Calculated properties

At the GGA-PBEsol level, Y₃GeC (Pnma) shows a B_0 of 88 GPa.
At the r2SCAN+U, at the ground state's structure level, hingganite-(Y) (YBeSiO₄(OH)) shows an estimated energy of the trivalent cerium 5d state below the bottom of the conduction band of 0.88 eV.